Relaxed structures from a DFT study of AlClF2 adsorbed on Al-terminated Ni2Al3(10-11)

They can include metastable forms and reference structures, such as a clean host or a free molecule. Learned potentials proposed many of the starting structures, and made any amorphous part.

A slab (Al61ClF2Ni30), relaxed in rev-vdW-DF2 with the first 50 atoms held:
94
Lattice="11.7163 0 0 -5.5533 10.3166 0 0 0 25" pbc="T T F"
Al 5.361 1.13 6
Al 1.908 3.193 6
Al -1.546 5.256 6
Al 6.716 7.32 6
Al 3.262 9.383 6
Al 2.685 0.572 6.107
Al 8.154 1.882 6.054
Al -0.769 2.635 6.107
Al 4.7 3.946 6.054
Al 7.493 4.698 6.107
Al 1.246 6.009 6.054
Al 4.039 6.762 6.107
Al -2.208 8.072 6.054
Al 0.585 8.825 6.107
Al 6.055 10.136 6.054
Ni 9.837 0.777 7.418
Ni 6.383 2.841 7.418
Ni 2.929 4.904 7.418
Ni -0.524 6.967 7.418
Ni -3.978 9.031 7.418
Ni 7.162 0.221 7.528
Ni 3.708 2.284 7.528
Ni 0.254 4.348 7.528
Ni -3.2 6.411 7.528
Ni 5.063 8.474 7.528
Al 2.598 0.427 8.839
Al -0.856 2.49 8.839
Al 7.407 4.553 8.839
Al 3.953 6.617 8.839
Al 0.499 8.68 8.839
Al 5.391 1.179 8.892
Al 8.184 1.932 8.946
Al 1.937 3.243 8.892
Al 4.73 3.995 8.946
Al -1.517 5.306 8.892
Al 1.276 6.059 8.946
Al 6.746 7.369 8.892
Al -2.178 8.122 8.946
Al 3.292 9.433 8.892
Al 6.085 10.185 8.946
Ni 7.074 0.074 10.257
Ni 3.62 2.138 10.257
Ni 0.166 4.201 10.257
Ni -3.287 6.264 10.257
Ni 4.975 8.328 10.257
Ni 0.945 1.582 10.366
Ni 9.207 3.645 10.366
Ni 5.753 5.708 10.366
Ni 2.299 7.771 10.366
Ni -1.155 9.835 10.366
Al 8.096 1.798 11.628
Al 4.659 3.864 11.648
Al 1.198 5.921 11.638
Al 6.007 10.047 11.649
Al 2.602 0.434 11.713
Al -0.842 2.518 11.705
Al -1.477 5.357 11.728
Al 3.97 6.638 11.715
Al -2.268 7.986 11.67
Al 0.503 8.693 11.698
Al 5.41 1.215 11.771
Al 1.966 3.281 11.762
Al 7.435 4.606 11.755
Al 6.77 7.418 11.775
Al 3.314 9.474 11.765
Ni 0.834 1.426 13.171
Ni 9.086 3.448 13.158
Ni 5.657 5.537 13.239
Ni 2.187 7.59 13.172
Ni -1.256 9.665 13.201
Ni 9.888 0.859 13.251
Ni 6.426 2.908 13.259
Ni 2.964 4.975 13.259
Ni -0.486 7.065 13.266
Ni -3.92 9.086 13.322
Al 7.988 1.578 14.405
Al 4.533 3.681 14.428
Al -1.583 5.233 14.388
Al 1.066 5.752 14.413
Al 0.666 8.918 14.441
Al 5.932 9.945 14.429
Al 2.705 0.65 14.461
Al 5.337 1.119 14.476
Al -0.758 2.704 14.46
Al 1.867 3.188 14.465
Al 4.018 6.778 14.467
Al 6.621 7.353 14.528
Al 3.32 9.326 14.467
Al 7.508 4.644 14.568
Al -2.27 7.928 14.551
F 6.816 7.198 16.441
F -2.359 7.628 16.399
Al 8.274 6.144 16.631
Cl 8.573 5.521 18.627

A slab (Al61ClF2Ni30), relaxed in rev-vdW-DF2 with the first 50 atoms held:
94
Lattice="11.7163 0 0 -5.5533 10.3166 0 0 0 25" pbc="T T F"
Al 5.361 1.13 6
Al 1.908 3.193 6
Al -1.546 5.256 6
Al 6.716 7.32 6
Al 3.262 9.383 6
Al 2.685 0.572 6.107
Al 8.154 1.882 6.054
Al -0.769 2.635 6.107
Al 4.7 3.946 6.054
Al 7.493 4.698 6.107
Al 1.246 6.009 6.054
Al 4.039 6.762 6.107
Al -2.208 8.072 6.054
Al 0.585 8.825 6.107
Al 6.055 10.136 6.054
Ni 9.837 0.777 7.418
Ni 6.383 2.841 7.418
Ni 2.929 4.904 7.418
Ni -0.524 6.967 7.418
Ni -3.978 9.031 7.418
Ni 7.162 0.221 7.528
Ni 3.708 2.284 7.528
Ni 0.254 4.348 7.528
Ni -3.2 6.411 7.528
Ni 5.063 8.474 7.528
Al 2.598 0.427 8.839
Al -0.856 2.49 8.839
Al 7.407 4.553 8.839
Al 3.953 6.617 8.839
Al 0.499 8.68 8.839
Al 5.391 1.179 8.892
Al 8.184 1.932 8.946
Al 1.937 3.243 8.892
Al 4.73 3.995 8.946
Al -1.517 5.306 8.892
Al 1.276 6.059 8.946
Al 6.746 7.369 8.892
Al -2.178 8.122 8.946
Al 3.292 9.433 8.892
Al 6.085 10.185 8.946
Ni 7.074 0.074 10.257
Ni 3.62 2.138 10.257
Ni 0.166 4.201 10.257
Ni -3.287 6.264 10.257
Ni 4.975 8.328 10.257
Ni 0.945 1.582 10.366
Ni 9.207 3.645 10.366
Ni 5.753 5.708 10.366
Ni 2.299 7.771 10.366
Ni -1.155 9.835 10.366
Al 8.104 1.797 11.631
Al 4.641 3.877 11.643
Al 6.022 10.051 11.643
Al 2.614 0.445 11.72
Al -0.836 2.522 11.715
Al 7.425 4.586 11.715
Al -1.481 5.366 11.706
Al 1.185 5.922 11.686
Al 3.962 6.639 11.72
Al -2.255 7.977 11.686
Al 0.518 8.713 11.747
Al 5.406 1.234 11.752
Al 1.967 3.287 11.772
Al 6.77 7.417 11.772
Al 3.333 9.472 11.752
Ni 0.832 1.405 13.196
Ni 9.079 3.43 13.182
Ni 5.652 5.526 13.196
Ni -0.475 7.051 13.241
Ni 2.202 7.598 13.192
Ni -1.261 9.666 13.192
Ni 9.912 0.858 13.253
Ni 6.419 2.945 13.253
Ni 2.928 5.024 13.33
Ni -3.872 9.086 13.33
Al -1.56 5.234 14.333
Al 5.32 1.151 14.438
Al 7.952 1.544 14.378
Al 4.504 3.687 14.408
Al 3.3 9.356 14.438
Al 5.92 9.84 14.408
Al 2.719 0.678 14.463
Al -0.764 2.689 14.48
Al 1.814 3.238 14.465
Al 7.538 4.729 14.48
Al 4.117 6.843 14.463
Al 6.8 7.258 14.465
Al 0.664 8.956 14.548
Al 1.097 5.907 14.645
Al -2.226 7.893 14.645
F 0.813 6.301 16.465
F -1.745 7.83 16.465
Al 0.08 7.978 16.794
Cl 0.25 8.261 18.884

A slab (Al61ClF2Ni30), relaxed in rev-vdW-DF2 with the first 50 atoms held:
94
Lattice="11.7163 0 0 -5.5533 10.3166 0 0 0 25" pbc="T T F"
Al 5.361 1.13 6
Al 1.908 3.193 6
Al -1.546 5.256 6
Al 6.716 7.32 6
Al 3.262 9.383 6
Al 2.685 0.572 6.107
Al 8.154 1.882 6.054
Al -0.769 2.635 6.107
Al 4.7 3.946 6.054
Al 7.493 4.698 6.107
Al 1.246 6.009 6.054
Al 4.039 6.762 6.107
Al -2.208 8.072 6.054
Al 0.585 8.825 6.107
Al 6.055 10.136 6.054
Ni 9.837 0.777 7.418
Ni 6.383 2.841 7.418
Ni 2.929 4.904 7.418
Ni -0.524 6.967 7.418
Ni -3.978 9.031 7.418
Ni 7.162 0.221 7.528
Ni 3.708 2.284 7.528
Ni 0.254 4.348 7.528
Ni -3.2 6.411 7.528
Ni 5.063 8.474 7.528
Al 2.598 0.427 8.839
Al -0.856 2.49 8.839
Al 7.407 4.553 8.839
Al 3.953 6.617 8.839
Al 0.499 8.68 8.839
Al 5.391 1.179 8.892
Al 8.184 1.932 8.946
Al 1.937 3.243 8.892
Al 4.73 3.995 8.946
Al -1.517 5.306 8.892
Al 1.276 6.059 8.946
Al 6.746 7.369 8.892
Al -2.178 8.122 8.946
Al 3.292 9.433 8.892
Al 6.085 10.185 8.946
Ni 7.074 0.074 10.257
Ni 3.62 2.138 10.257
Ni 0.166 4.201 10.257
Ni -3.287 6.264 10.257
Ni 4.975 8.328 10.257
Ni 0.945 1.582 10.366
Ni 9.207 3.645 10.366
Ni 5.753 5.708 10.366
Ni 2.299 7.771 10.366
Ni -1.155 9.835 10.366
Al 8.098 1.791 11.644
Al 4.67 3.873 11.633
Al -2.259 7.981 11.648
Al 6.002 10.06 11.629
Al 2.597 0.439 11.691
Al -0.835 2.514 11.711
Al 7.42 4.614 11.737
Al -1.492 5.351 11.741
Al 1.198 5.923 11.688
Al 3.945 6.607 11.742
Al 6.769 7.424 11.748
Al 0.536 8.71 11.731
Al 5.41 1.217 11.752
Al 1.983 3.291 11.776
Al 3.321 9.476 11.751
Ni 9.088 3.489 13.133
Ni -1.243 9.666 13.143
Ni 0.793 1.345 13.23
Ni 6.443 2.896 13.219
Ni 5.62 5.515 13.245
Ni -0.501 7.039 13.241
Ni 2.193 7.572 13.245
Ni 9.885 0.881 13.256
Ni -3.908 9.134 13.264
Ni 2.978 5.027 13.572
Al 4.494 3.424 14.331
Al 5.772 9.665 14.345
Al 2.815 0.715 14.405
Al 5.504 1.002 14.443
Al 1.784 3.13 14.431
Al -1.708 5.297 14.419
Al 4.255 7.124 14.443
Al 6.908 7.213 14.417
Al 3.078 9.503 14.419
Al 8.069 1.752 14.466
Al -0.778 2.761 14.455
Al 7.452 4.642 14.536
Al 0.922 5.765 14.548
Al -2.287 7.93 14.461
Al 0.552 8.781 14.519
Al 3.079 5.17 16.064
F 4 6.684 16.273
F 1.447 5.861 16.389
Cl 3.746 3.892 17.631

A slab (Al61ClF2Ni30), relaxed in rev-vdW-DF2 with the first 50 atoms held:
94
Lattice="11.7163 0 0 -5.5533 10.3166 0 0 0 25" pbc="T T F"
Al 5.361 1.13 6
Al 1.908 3.193 6
Al -1.546 5.256 6
Al 6.716 7.32 6
Al 3.262 9.383 6
Al 2.685 0.572 6.107
Al 8.154 1.882 6.054
Al -0.769 2.635 6.107
Al 4.7 3.946 6.054
Al 7.493 4.698 6.107
Al 1.246 6.009 6.054
Al 4.039 6.762 6.107
Al -2.208 8.072 6.054
Al 0.585 8.825 6.107
Al 6.055 10.136 6.054
Ni 9.837 0.777 7.418
Ni 6.383 2.841 7.418
Ni 2.929 4.904 7.418
Ni -0.524 6.967 7.418
Ni -3.978 9.031 7.418
Ni 7.162 0.221 7.528
Ni 3.708 2.284 7.528
Ni 0.254 4.348 7.528
Ni -3.2 6.411 7.528
Ni 5.063 8.474 7.528
Al 2.598 0.427 8.839
Al -0.856 2.49 8.839
Al 7.407 4.553 8.839
Al 3.953 6.617 8.839
Al 0.499 8.68 8.839
Al 5.391 1.179 8.892
Al 8.184 1.932 8.946
Al 1.937 3.243 8.892
Al 4.73 3.995 8.946
Al -1.517 5.306 8.892
Al 1.276 6.059 8.946
Al 6.746 7.369 8.892
Al -2.178 8.122 8.946
Al 3.292 9.433 8.892
Al 6.085 10.185 8.946
Ni 7.074 0.074 10.257
Ni 3.62 2.138 10.257
Ni 0.166 4.201 10.257
Ni -3.287 6.264 10.257
Ni 4.975 8.328 10.257
Ni 0.945 1.582 10.366
Ni 9.207 3.645 10.366
Ni 5.753 5.708 10.366
Ni 2.299 7.771 10.366
Ni -1.155 9.835 10.366
Al 8.103 1.798 11.635
Al 4.641 3.877 11.643
Al 6.021 10.05 11.642
Al 2.612 0.443 11.714
Al 5.406 1.236 11.75
Al -0.836 2.52 11.713
Al 7.424 4.585 11.714
Al -1.483 5.361 11.72
Al 1.184 5.922 11.685
Al 3.961 6.64 11.719
Al -2.253 7.973 11.687
Al 1.968 3.286 11.766
Al 6.77 7.416 11.77
Al 0.52 8.715 11.751
Al 3.333 9.473 11.752
Ni 0.832 1.402 13.19
Ni 9.083 3.438 13.185
Ni 5.651 5.525 13.198
Ni 2.199 7.597 13.203
Ni -1.26 9.665 13.184
Ni 9.911 0.861 13.254
Ni 6.421 2.946 13.255
Ni 2.937 5.018 13.313
Ni -0.475 7.051 13.258
Ni -3.878 9.089 13.321
Al 5.335 1.137 14.434
Al 7.962 1.56 14.388
Al 4.504 3.679 14.408
Al -1.552 5.24 14.358
Al 3.287 9.364 14.439
Al 5.915 9.842 14.408
Al 2.726 0.678 14.452
Al -0.754 2.695 14.475
Al 1.824 3.229 14.454
Al 7.542 4.738 14.478
Al 4.111 6.841 14.463
Al 6.788 7.265 14.461
Al 1.113 5.89 14.636
Al -2.245 7.9 14.642
Al 0.646 8.916 14.565
F -1.851 7.958 16.472
Al -0.061 8.231 16.886
Cl 0.937 6.106 17.008
F -0.092 8.756 18.467

A slab (Al61ClF2Ni30), relaxed in rev-vdW-DF2 with the first 50 atoms held:
94
Lattice="11.7163 0 0 -5.5533 10.3166 0 0 0 25" pbc="T T F"
Al 5.361 1.13 6
Al 1.908 3.193 6
Al -1.546 5.256 6
Al 6.716 7.32 6
Al 3.262 9.383 6
Al 2.685 0.572 6.107
Al 8.154 1.882 6.054
Al -0.769 2.635 6.107
Al 4.7 3.946 6.054
Al 7.493 4.698 6.107
Al 1.246 6.009 6.054
Al 4.039 6.762 6.107
Al -2.208 8.072 6.054
Al 0.585 8.825 6.107
Al 6.055 10.136 6.054
Ni 9.837 0.777 7.418
Ni 6.383 2.841 7.418
Ni 2.929 4.904 7.418
Ni -0.524 6.967 7.418
Ni -3.978 9.031 7.418
Ni 7.162 0.221 7.528
Ni 3.708 2.284 7.528
Ni 0.254 4.348 7.528
Ni -3.2 6.411 7.528
Ni 5.063 8.474 7.528
Al 2.598 0.427 8.839
Al -0.856 2.49 8.839
Al 7.407 4.553 8.839
Al 3.953 6.617 8.839
Al 0.499 8.68 8.839
Al 5.391 1.179 8.892
Al 8.184 1.932 8.946
Al 1.937 3.243 8.892
Al 4.73 3.995 8.946
Al -1.517 5.306 8.892
Al 1.276 6.059 8.946
Al 6.746 7.369 8.892
Al -2.178 8.122 8.946
Al 3.292 9.433 8.892
Al 6.085 10.185 8.946
Ni 7.074 0.074 10.257
Ni 3.62 2.138 10.257
Ni 0.166 4.201 10.257
Ni -3.287 6.264 10.257
Ni 4.975 8.328 10.257
Ni 0.945 1.582 10.366
Ni 9.207 3.645 10.366
Ni 5.753 5.708 10.366
Ni 2.299 7.771 10.366
Ni -1.155 9.835 10.366
Al 4.65 3.884 11.633
Al 1.193 5.917 11.643
Al -2.249 7.99 11.629
Al 5.999 10.047 11.648
Al 2.61 0.432 11.691
Al 8.102 1.799 11.689
Al -0.847 2.537 11.73
Al 7.401 4.542 11.742
Al 4 6.658 11.737
Al 6.783 7.416 11.748
Al 0.51 8.71 11.711
Al 3.319 9.476 11.741
Al 5.412 1.243 11.775
Al 1.961 3.278 11.752
Al -1.492 5.352 11.751
Ni 0.839 1.424 13.142
Ni 2.219 7.593 13.133
Ni 9.889 0.832 13.241
Ni 9.082 3.456 13.246
Ni 2.951 4.982 13.219
Ni 5.646 5.5 13.244
Ni -1.29 9.589 13.229
Ni -0.455 7.059 13.256
Ni -3.921 9.142 13.263
Ni 6.469 2.942 13.572
Al 4.34 3.517 14.33
Al -2.489 7.6 14.344
Al 2.749 0.752 14.407
Al 5.365 0.991 14.431
Al 1.729 3.257 14.443
Al 7.711 5.064 14.44
Al -1.353 5.152 14.419
Al 6.528 7.44 14.415
Al 3.376 9.259 14.418
Al 8.094 1.479 14.55
Al -0.791 2.586 14.518
Al 1.171 5.871 14.465
Al 4.008 6.698 14.536
Al 0.701 8.877 14.456
Al 5.968 10 14.462
Al 6.551 3.106 16.061
F 7.448 4.632 16.272
F 7.929 1.99 16.388
Cl 5.107 3.097 17.625
